Ni6Zn2C (P4/mmm)
functional: r2SCAN meta-GGA
photon-energy span of the hyperbolic band: 0.00 eV
chroma √(a*² + b*²): 9
lightness L*: 81
CIE a*: -3
CIE b*: 9
lowest plasma energy ħω_p over all polarisations: 2.05 eV

KCrO3F (P1)
functional: r2SCAN meta-GGA
incompressibility: 25 GPa

Sc₂AsTe (P6₃/mmc), spin-orbit: if heavy
functional: Ziman's formula (on r²SCAN's electron-phonon coupling, with PBEsol's spin-orbit correction)
temperature coefficient of the phonon-limited resistivity at 300 K (r2SCAN, with any spin-orbit correction): 0.375 % per K

TlCdF3 (Pm-3m)
functional: r2SCAN meta-GGA
shear modulus: 23 GPa
Young's modulus (Y): 62 GPa
lab value: shear modulus = 22.53 GPa (cubic perovskite, 298 K, Hill average of single-crystal elastic constants, ultrasonic pulse)

zinc-blende AlAs (F-43m)
functional: Boltzmann equation in the hybrid HSE06
κC/(κP + κC) at 300 K (phonon BTE, HSE06): 0.32 %
κph anisotropy ratio (max/min, 300 K, HSE06-BTE): 1.00
smallest principal value of the HSE06 BTE lattice thermal conductivity tensor at 300 K: 98.08 W/mK
average fractional linewidth Γ/ω at T = 300 K from the HSE06 phonon BTE: 0.25 %
orientation-averaged phonon thermal conductivity at 300 K calculated with the HSE06 hybrid functional: 98.08 W/mK
lab value: thermal conductivity = 91 W/(m K) (zincblende, 298 K)

Ba₂(CN₂)Cl₂ (C2/m)
functional: HSE06 hybrid DFT
calculated minimum direct band gap: 5.36 eV
calculated density: 3.66 g/cc
energy above the convex hull of competing phases: -24 meV per atom

Al(NO3)3·6H2O (C2/c), (100) surface
functional: r2SCAN meta-GGA
ionization energy: 7.02 eV

BiMn2O6 (P-31m)
functional: r²SCAN+U
maximum local magnetic moment: 2.56 μ_B
magnetisation μ0M: 0.00 T
min(E_non-FM) − EFM: -11 meV per magnetic atom